DFT results

BaSrAl4O8 (space group P-31m, #162) by MS2 (remark: doubtful: it includes the strain energy of another functional's geometry) -> formation energy per atom -3.1 eV per atom
Y2CoNi4Si3 (space group P-4m2, #115) by AM05 -> average DOS within approximately ±0.2 eV of the Fermi level 0.839 states/eV per atom, near-EF spin polarization -21.29 %, highest spin magnetic moment among all atomic sites 1.418 μB
BaFeRhO6 (space group P312, #149), pressure: 3 GPa by r2SCAN-L (remark: doubtful) -> highest spin magnetic moment among all atomic sites 2.027 μB
B2 LaIn by HSEsol+SOC -> average DOS within approximately ±0.2 eV of the Fermi level 0.313 states/eV per atom, ⟨vF⟩ 5.132 10⁵ m/s, Hill shear modulus 26.44 GPa, Young's modulus (Voigt–Reuss–Hill average) 68.49 GPa, stiffness matrix element C11 70.23 GPa, stiffness matrix element C12 48.37 GPa